{"compound": "AlBNSb", "space_group": "P-6m2", "method": "PET-MAD-S 1.6+D3(BJ) (machine-learned potential)", "remark": "without LO-TO splitting", "top zone-centre optical mode [cm⁻¹]": 952}